Computed values

Fe₆Ge₂P (P-62m, No. 189) by r²SCAN -> Fe 3d PDOS at EF (states/eV/Fe atom) 0.61, Ge 4s PDOS at EF (states/eV/Ge atom) 0.044, Ge 4p PDOS at EF (states/eV/Ge atom) 0.20, P 3p PDOS at EF (states/eV/P atom) 0.17